Calculated properties

Nb2CuNa3Sb2O12 (space group P-1) / DFT-r2SCAN / net magnetic moment 0.00 μB/atom
Cu2Pd5RuSc8 (space group P4/nmm) / DFT-r2SCAN (remark: the magnetic order is undecided) / net magnetic moment 0.00 μB/atom
KLa2SbTe2 (space group P-3m1) / r²SCAN+rVV10 / net magnetic moment 0.00 μB/atom
GeSi8 (space group P2_1) / r²SCAN+rVV10 / net magnetic moment 0.00 μB/atom